First-principles data

Crystal, Symmetry, System, Functional, Theoretical band gap [eV]
UReB4, Cmmm, "(010) surface, 13.9 Å film", N12, 0.00
Ca₄GeTe₃Se₂, P1, -, revTPSS, 1.83
PtPd4Cu4, I4/mmm, -, HSE06 hybrid DFT, 0.00
Y₄Ag₃Zn intermetallic, P4/mmm, "(110) face, 5.0 Å slab", DFT (PBEsol), 0.00